Crystal & Space group & System & Theory & Remark & Result \\
\hline
monoclinic Pt3TeS2Se3 & Cm & isolated sheet, thickness of 2 layers & BEEF-vdW & doubtful & electron affinity 4.52 eV \\
orthorhombic NbTaGe & Pnma & (001) surface, 12.7-Å-thick slab & HSE03 & - & calculated energy band gap 0.00 eV \\
Sc2HfIr2 & P-3m1 & - & PET-OMAD-S (machine-learned potential) & without LO-TO splitting & top zone-centre optical mode 252 cm⁻¹ \\
cubic ScNaCs2H6 & Fm-3m & neutral H-site vacancy, 40-atom supercell & PBEsol & - & total spin magnetic moment of the cell 1 Bohr magnetons; maximum local spin moment 0.136 Bohr magnetons \\
tetragonal Nb5Ta2 & I4/mmm & (110) surface, 9.3-Å-thick slab & HSE06 & - & calculated energy band gap 0.00 eV \\
L12 Cu3Pd & - & Nb replacing Pd, 1/8 substitution & PET-OMat-S (machine-learned potential) & - & ΔE_sub 1.55 eV \\
Mg3CdHf4Pt6 & Pm & - & r²SCAN & - & average bond length from Mg to its 11 closest atoms 2.965 angstrom; average bond length from Cd to its 11 closest atoms 2.958 angstrom \\
monoclinic Sn2TiZrZn2O10 & Cm & - & rigid-ion Morse (force field) & - & V/N 12.8 A^3/atom \\
tetragonal CoRh4 & I4/m & (110) surface, 8.3-Å-thick slab & HISS & doubtful: it includes the strain energy of another functional's geometry & surface energy γ 1.87 J m-2 \\
Pd7ScGe2 & - & slab model of the (100) surface, film thickness ~8 Å, plane indexed on the ordered lattice, Pt replacing the outermost Pd atoms & HSE06 & - & density of states within about 0.2 eV of the Fermi energy 0.263 states/eV per atom \\
orthorhombic Al3CoRhIr & Pmm2 & neutral Ir-site vacancy (next to 8 Al, 2 Co and 4 Ir), 48-atom supercell & PBEsol & doubtful: the result may have an error that comes from the set-up or the analysis & mean outward NN displacement Δr around the defect -0.056 angstrom \\
rhombohedral Ni3Co2 & R-3m & (10-11) surface, 8.4-Å-thick slab & PET-OMat-S (machine-learned potential) & - & surface energy γ 2.49 J m-2 \\